Simulation summary

At the G0W0 with spin-orbit coupling level, CsMgNbO4 (space group F-43m) shows a calculated band gap of 6.65 eV.
According to r²SCAN+rVV10, WTeO₆ (space group R3̄, rhombohedral) has a calculated band gap of 2.49 eV.
According to r²SCAN, ScNbGaC (space group P6̄m2, hexagonal) has a calculated band gap of 0.00 eV.
According to HSE, MgV₃O₄ (space group C2/m, monoclinic) has a calculated band gap of 3.20 eV.